According to HSE06 ΔSCF on r2SCAN+rVV10 geometries, a surface Si atom (bonded to 3 Si, and to Cl of the adsorbate; 0.3 Å below the adsorbate-free surface's top heavy atom) beside reacted Si2Cl6 (split into Cl5Si2 (on Si) and Cl (on Si)) on pristine p(2×2)-reconstructed Si(100) with buckled dimers (adsorbed at a surface density of 0.85 × 10¹⁴ per cm²) (remark: its lab check passed, but had no case like this; other products may be lower) has a core-level Si 2p3/2 binding energy (from the vacuum level of the adsorbate-free surface, calibrated to one measured line) of 105.20 eV and a core-level Si 2p3/2 binding-energy shift (relative to the substrate's own line) of 0.91 eV.